KTiTe<sub>2</sub> (Cm) / r2SCAN+rVV10 (remark: the magnetic order is undecided) / max. atomic moment 0.93 μ_B / volume magnetization μ<sub>0M</sub> 0.10 T / energy of the lowest non-ferromagnetic order relative to the ferromagnetic state 0.0 meV per magnetic atom
MnV11N6H2 (Pm) / r²SCAN (remark: the magnetic order is undecided) / max. atomic moment 2.83 μ_B / volume magnetization μ<sub>0M</sub> 0.19 T / unsigned degree of spin polarisation at E<sub>F</sub> 14 % / energy of the lowest non-ferromagnetic order relative to the ferromagnetic state 1 meV per magnetic atom
Ba<sub>3</sub>Os<sub>5</sub>O<sub>15</sub> (P4/mbm) / r²SCAN / max. atomic moment 1.03 μ_B / volume magnetization μ<sub>0M</sub> 0.00 T / unsigned degree of spin polarisation at E<sub>F</sub> 0.00 % / energy of the lowest non-ferromagnetic order relative to the ferromagnetic state -105 meV per magnetic atom
LaNbO<sub>3</sub> (Pnma) / r²SCAN / max. atomic moment 0.65 μ_B / volume magnetization μ<sub>0M</sub> 0.00 T / energy of the lowest non-ferromagnetic order relative to the ferromagnetic state -117.3 meV per magnetic atom
MgHfMn2 (Pmc21) / r²SCAN / max. atomic moment 3.54 μ_B / volume magnetization μ<sub>0M</sub> 0.00 T / unsigned degree of spin polarisation at E<sub>F</sub> 0.00 % / energy of the lowest non-ferromagnetic order relative to the ferromagnetic state -101 meV per magnetic atom
Mn<sub>3</sub>MoN<sub>4</sub> (P6<sub>3</sub>/mmc) / r²SCAN / max. atomic moment 3.58 μ_B / volume magnetization μ<sub>0M</sub> 0.00 T / unsigned degree of spin polarisation at E<sub>F</sub> 0.00 % / energy of the lowest non-ferromagnetic order relative to the ferromagnetic state -179 meV per magnetic atom
Sr<sub>3</sub>NiPd<sub>8</sub> (R3m) / GGA-PBEsol (remark: the magnetic order is undecided) / max. atomic moment 0.59 μ_B / volume magnetization μ<sub>0M</sub> 0.00 T / unsigned degree of spin polarisation at E<sub>F</sub> 0.00 % / energy of the lowest non-ferromagnetic order relative to the ferromagnetic state -3 meV per magnetic atom
Bi<sub>2</sub>CrS<sub>4</sub> (P3) / r2SCAN+rVV10 (remark: the magnetic order is undecided) / max. atomic moment 2.76 μ_B / volume magnetization μ<sub>0M</sub> 0.00 T / unsigned degree of spin polarisation at E<sub>F</sub> 3 % / energy of the lowest non-ferromagnetic order relative to the ferromagnetic state -2 meV per magnetic atom
Fe<sub>2</sub>OF<sub>4</sub> (Amm2) / r2SCAN+U / max. atomic moment 3.98 μ_B / volume magnetization μ<sub>0M</sub> 0.00 T / energy of the lowest non-ferromagnetic order relative to the ferromagnetic state -176 meV per magnetic atom
RbFeF<sub>4</sub> (Pmmn) / r2SCAN+U / max. atomic moment 4.02 μ_B / volume magnetization μ<sub>0M</sub> 0.00 T / energy of the lowest non-ferromagnetic order relative to the ferromagnetic state -83 meV per magnetic atom
NiPdF<sub>4</sub> (P-42<sub>1</sub>m) / r2SCAN+U / max. atomic moment 1.74 μ_B / volume magnetization μ<sub>0M</sub> 0.00 T / energy of the lowest non-ferromagnetic order relative to the ferromagnetic state -46 meV per magnetic atom
Mg<sub>2</sub>MnRuN<sub>4</sub> (I-4) / r²SCAN / max. atomic moment 3.26 μ_B / volume magnetization μ<sub>0M</sub> 0.35 T / unsigned degree of spin polarisation at E<sub>F</sub> 62 % / energy of the lowest non-ferromagnetic order relative to the ferromagnetic state 21 meV per magnetic atom